First-principles data

| crystal | symmetry | functional | result |
|---|---|---|---|
| Ti-W-Mn compound Ti₅WMn₆ | Cmmm, no. 65 | r²SCAN | spin-wave bandwidth 407 meV |
| MoIr2Al8 | Immm | r²SCAN | spin-wave bandwidth 390 meV |
| KTl₃Mn₂Cl₉ (potassium thallium manganese chloride) | P3̄m1, no. 164 | r²SCAN | spin-wave bandwidth 78 meV; spin wave stiffness parameter Dsw 60 meV Å²; exchange stiffness A 0.51 pJ/m |
| Ti-Mn-Al compound Ti₄Mn₃Al | P4/mmm, no. 123 | r²SCAN | spin-wave bandwidth 585 meV; spin wave stiffness parameter Dsw 1300 meV Å²; exchange stiffness A 7.3 pJ/m |